DFT results

ScGe (scandium germanide) (Pnma); r²SCAN; formation energy from the elements: -0.88 eV per atom
Ti2SnO6 (P42/mnm); HSE06; smallest vertical energy difference, up to 5 eV, between the electron band and the next band near the conduction band edge in HSE06: 0.47 eV
ZrSiO4 (F-43m); r²SCAN; bulk modulus K: 110 GPa; vs expt.: ZrSiO4 (phase not stated): bulk modulus 228 GPa
Mg2SeS (P-4m2); r²SCAN; G: 19 GPa; Young's modulus: 52 GPa
Zr4CuN2 (I4/mmm); r²SCAN; G: 83 GPa; Young's modulus: 215 GPa
Ti2In2C (titanium indium carbide) (P-3m1), non-spin-polarized; r²SCAN; calculated density: 6.74 g cm⁻³; crystal binding energy relative to isolated atoms: 4.91 eV per atom; density of states at the Fermi energy: 0.574 per eV per atom
Mg2CdZnS4 (I-42m), (102) surface; r2SCAN+rVV10; ionization energy: 6.55 eV
KMgSb (potassium magnesium antimonide) (P4/nmm); HSE06; computed energy gap: 1.89 eV